Simulation summary

## alpha-AlF3 in R-3c, interstitial O
DD-RSH-CAM results
remark: a lower state may be missing; this method missed its lab check on levels
zero phonon line (hole capture at charge -1): 9.53 eV
relaxation energy (hole capture at charge -1): 4.28 eV
mean phonon energy (hole capture at charge -1): 62 meV
lower bound on the Huang Rhys factor (hole capture at charge -1): 68.6
classical barrier to nonradiative capture (hole capture at charge -1): 1.61 eV
emission peak if radiative (hole capture at charge -1): 5.25 eV

## P42/nmc-phase Hf0.5Zr0.5O2 whose cation sites are 6.25% Ga and whose O sites are 1.56% vacant, the vacancies compensating the dopant, epitaxially strained to the (111) plane of the polar phase at 0% biaxial strain, in its own lowest-energy orientation, single Hf15Zr15Ga2O63 SQS
LDA results
remark: not checked against measurements
mean optical permittivity: 5.32

## Cl adatom on free-standing monolayer 2H-MoS2
rev-vdW-DF2 results
most stable charge with Fermi level in mid gap: 0.00 e

## 4H-carborundum in P63mc, no. 186, pair made of an oxygen interstitial and a carbon interstitial (O_i–C_i), 4H polytype, charge 0, C1 symmetry, local vibrational mode: the 6th highest of 6, in a phonon gap
r²SCAN results
remark: its lab check passed, but had no case like this
harmonic wavenumber: 650 cm-1
harmonic wavenumber (³⁰Si in place of ²⁸Si at a Si 1.72 Å from the defect's C): 646 cm-1